Formula & Space group & System & Theory & Remark & Result \\
\hline
WTaGeSi3 & Cm & - & PET-MAD-S 1.6 (machine-learned potential) & - & lowest zone-center optical phonon frequency (negative if imaginary) 142.9 cm^-1 \\
In5N2Sb3 & I-4m2 & - & PET-OMat-S (machine-learned potential) & - & V/N 27 Å³ per atom \\
BAlAsSb & R3m & - & PET-OMat-S (machine-learned potential) & - & V/N 21 Å³ per atom \\
Cs4CdPb3Br12 & Im-3m & - & DFT (PBEsol) & - & V/N 39 Å³ per atom \\
SnCuO$_{2}$ & #99 & - & DFT-LDA & without LO-TO splitting & highest Γ-point phonon frequency 564 cm^-1 \\
Zn$_{3}$Se$_{2}$Te & #164 & - & r2SCAN meta-GGA & - & ρ$_{calc}$ 6.554 g/cm3; average distance from each atom to its closest neighbor 2.696 Å; a 3.834 Å; unit-cell parameter c 9.588 Å; Zn-site bond length averaged over the 6 nearest neighbours 2.732 Å \\
PdAu$_{2}$Sn & #216 & - & MACE-MPA-0 (machine-learned potential) & - & V/N 19 Å³ per atom \\
CrTiNbN$_{3}$ & #164 & under uniaxial strain of +3.6% in the [0001] direction, other dimensions fixed & DFT (PBEsol) & - & magnetization M 0.4 μB/atom \\